{"compound": "TiNi₃Au₂", "space_group": "R3m, no. 160", "method": "r2SCAN meta-GGA", "D_calc [g/cm^3]": 12.49, "energy relative to the most stable decomposition products [meV per atom]": 135, "E_coh per atom [eV per atom]": 4.42, "electronic density of states at the Fermi level N(E_F) [per eV per atom]": 0.55}
{"compound": "Cs₂HfTe₃", "space_group": "C2/c, no. 15", "method": "DFT (PBE)", "D_calc [g/cm^3]": 4.91, "E_coh per atom [eV per atom]": 3.55}